Simulation summary

Within r2SCAN, a gold dopant on an aluminum site (Au_{Al}) in AlB2 (space group #191) (1 in 24) is found to have a near-Fermi-level density of states (DOS, window half-width ≈ 0.4 eV) of 0.130 states/eV per atom.

Within N12, a TaNbIn(100) slab (space group #107) (8.7 Å film) (remark: doubtful: it includes the strain energy of another functional's geometry) is found to have a surface energy per unit area of 2.38 J m-2.